| Compound | Space group | Case | Functional | Remark | Average volume per atom [Å3/atom] |
|---|---|---|---|---|---|
| MnCo5Al6 | Cmmm | - | r2SCAN meta-GGA | doubtful | 11.8 |
| FePt2B | Pnma | - | GGA-PBEsol | - | 12.1 |
| CaMnSb2 | P4/nmm | - | r2SCAN meta-GGA | - | 26.1 |
| LaScPtCoZn4 | Amm2 | - | GGA-PBEsol | - | 17.4 |
| Ta2Co2Al | P4/mbm | -1.5% equibiaxial strain in (001) | GGA-PBEsol | - | 13.9 |
| V6NiBi2 | P-62m | - | DFT-LDA | - | 15.4 |
| MoMnAs | P4/nmm | - | revTPSS | not the ground state; doubtful | 15.5 |
| TiIrO4 | Cmmm | - | r2SCAN meta-GGA | - | 10.6 |
| Y2C3N6 | C2/m | -1% [010] uniaxial strain | HSE06 hybrid DFT | - | 12.7 |
| V7AlN2 | Fm-3m | - | BEEF-vdW | - | 12.2 |
| TaNb2Si6 | P1 | - | r2SCAN+rVV10 | - | 14.4 |
| MgPb3Sn2Se6 | P3m1 | - | r2SCAN meta-GGA | - | 27.3 |
| NaMoIn2F6 | I4/mmm | - | r2SCAN meta-GGA | - | 15.8 |
| WPtNi2Al4 | R3m | - | HSE06 hybrid DFT | - | 13.3 |
| magnesium acetylide | C2/m | - | GGA-PBEsol | - | 11.9 |
| CoPd3 | P63/mmc | - | PET-OMat-S (machine-learned potential) | - | 14.4 |